Relaxed structures from a DFT study of the reaction Si3H8* + Cl* → SiH3SiH2SiH2* + HCl* on Si-terminated PtSi(011) (axes b < a < c) precovered with 6.3 Cl per nm²

They can include metastable forms and reference structures, such as a clean host or a free molecule. Learned potentials proposed many of the starting structures, and made any amorphous part.

A slab (Cl10Pt48Si48), relaxed in rev-vdW-DF2 with the first 48 atoms held:
106
Lattice="13.2958 0 0 -5.9615 11.8844 0 0 0 27.5" pbc="T T F"
Si 6.135 1.099 6
Si 12.101 1.52 6
Si 1.321 4.07 6
Si 7.286 4.491 6
Si -3.494 7.041 6
Si 2.472 7.462 6
Si 4.988 10.012 6
Si -2.342 10.433 6
Pt 3.877 0.831 6.859
Pt 8.06 2.352 6.859
Pt -0.938 3.802 6.859
Pt 3.245 5.323 6.859
Pt 7.544 6.773 6.859
Pt -1.569 8.294 6.859
Pt 2.729 9.744 6.859
Pt 6.912 11.265 6.859
Pt 10.164 0.376 7.21
Pt 1.167 1.826 7.21
Pt 5.35 3.347 7.21
Pt 9.648 4.797 7.21
Pt 0.535 6.318 7.21
Pt 4.834 7.768 7.21
Pt -4.279 9.289 7.21
Pt 0.019 10.739 7.21
Si 7.906 0.108 8.069
Si 10.422 2.658 8.069
Si 3.091 3.079 8.069
Si 5.607 5.629 8.069
Si -1.723 6.051 8.069
Si 0.793 8.601 8.069
Si 6.758 9.022 8.069
Si -4.021 11.572 8.069
Si 4.608 0.151 9.099
Si 7.124 2.701 9.099
Si -0.206 3.122 9.099
Si 2.31 5.672 9.099
Si 8.275 6.093 9.099
Si -2.505 8.643 9.099
Si 3.461 9.065 9.099
Si 5.977 11.615 9.099
Pt 0.567 0.984 9.958
Pt 4.866 2.433 9.958
Pt 9.049 3.955 9.958
Pt 0.051 5.405 9.958
Pt 4.234 6.926 9.958
Pt 8.533 8.376 9.958
Pt -0.58 9.897 9.958
Pt 3.719 11.347 9.958
Pt 6.95 0.471 10.262
Pt 11.162 1.956 10.3
Pt 2.13 3.44 10.298
Pt 6.365 4.923 10.263
Pt -2.689 6.411 10.271
Pt 1.557 7.916 10.284
Pt 5.808 9.385 10.279
Pt -3.277 10.884 10.264
Si 2.847 1.292 11.104
Si 8.923 1.638 11.103
Si -1.963 4.272 11.082
Si 4.122 4.627 11.089
Si 6.529 7.234 11.081
Si -0.69 7.592 11.077
Si 1.738 10.216 11.133
Si 7.774 10.588 11.122
Si -0.463 1.222 12.228
Si -1.646 10.092 12.236
Si 4.406 10.534 12.237
Si 5.531 1.633 12.263
Si 8.02 4.19 12.299
Si 0.722 4.611 12.281
Si 3.22 7.187 12.295
Si 9.198 7.507 12.277
Pt -3.98 9.79 12.894
Pt 0.318 11.235 12.895
Pt 5.671 3.949 13.041
Pt 10.5 0.913 13.124
Pt 1.505 2.388 13.121
Pt 10.034 5.339 13.059
Pt 0.897 6.924 13.075
Pt 5.221 8.356 13.056
Pt 3.594 0.469 13.165
Pt 7.852 1.933 13.163
Pt -1.226 3.399 13.163
Pt 3.01 4.893 13.176
Pt 7.229 6.363 13.175
Pt -1.787 7.812 13.164
Pt 2.472 9.39 13.278
Pt 6.724 10.886 13.273
Si 3.777 2.741 14.106
Si 9.808 3.106 14.118
Si -0.997 5.689 14.112
Si 4.963 6.121 14.111
Si 7.472 8.696 14.103
Si 0.177 9.092 14.096
Si 0.871 0.51 14.502
Si 3.157 11.376 14.514
Cl 7.53 0.582 15.527
Cl -3.418 11.463 15.535
Cl 4.197 2.575 16.124
Cl 9.506 3.371 16.143
Cl -0.616 5.416 16.12
Cl 4.551 6.357 16.119
Cl 7.879 8.39 16.106
Cl -0.326 9.335 16.089
Cl -0.182 1.213 16.154
Cl 4.196 10.697 16.182
